Simulation summary

formula  system  functional  remark  ¹⁷O QCC (C_Q) [MHz]
amorphous-phase InGaZnO4  O atom (bonded to 3 In and 1 Ga; to 2 In and 1 Ga without the defect; 3.71 Å from the defect) at an O vacancy holding two H (charge 0; as one H on metal and a hydroxyl; the missing O was bonded to 3 In; nearest metals In at 2.0 Å, In at 2.1 Å, In at 2.3 Å, Zn at 3.0 Å and Zn at 3.2 Å)  LAK on r²SCAN geometries  such values missed their lab check; a learned potential made the glass; it may ionize in a larger cell; includes a lasting rearrangement of the glass  -3.50